DFT results

Task: estimate the ωB97M-V//ωB97X-D3(BJ) result for gaseous RhOF2 (name: difluorooxorhodium) (remark: a ground state's spin is unsure).
Answer: energy change of the cation on relaxation from the neutral geometry -0.26 eV

Task: estimate the ωB97M-V//ωB97X-D3(BJ) result for gaseous Cr(CO)4 (name: tetracarbonylchromium) (remark: a ground state's spin is unsure).
Answer: energy change of the cation on relaxation from the neutral geometry -1.38 eV

Task: estimate the ωB97M-V//ωB97X-D3(BJ) result for gaseous GeCl4(NH3) (name: amminetetrachlorogermanium) (remark: DFT may falsely share the charge between the ion's pieces).
Answer: adiabatic minus vertical energy of the cation (relaxed cation is a loose complex of fragments) -1.23 eV

Task: estimate the ωB97M-V//ωB97X-D3(BJ) result for gaseous FeMe2 (name: dimethyliron).
Answer: energy change of the cation on relaxation from the neutral geometry -1.07 eV and anion relaxation energy (E_relaxed − E_neutral geometry) -0.01 eV

Task: estimate the ωB97M-V//ωB97X-D3(BJ) result for gaseous Mg(OH)(OMe) (name: hydroxo(methoxo)magnesium).
Answer: energy change of the cation on relaxation from the neutral geometry -0.38 eV

Q: What does ωB97M-V//ωB97X-D3(BJ) give for gaseous WCl (name: tungsten monochloride)?
A: The energy change of the cation on relaxation from the neutral geometry is -0.17 eV and the anion relaxation energy (E_relaxed − E_neutral geometry) is -0.04 eV.

Task: estimate the ωB97M-V//ωB97X-D3(BJ) result for gaseous GeF2(OH)2 (name: difluorodihydroxygermane).
Answer: energy change of the cation on relaxation from the neutral geometry -1.00 eV

Q: What does ωB97M-V//ωB97X-D3(BJ) give for gaseous MnBr(CO)3 (name: bromotricarbonylmanganese)?
A: The energy change of the cation on relaxation from the neutral geometry is -2.25 eV and the anion relaxation energy (E_relaxed − E_neutral geometry) is -0.26 eV.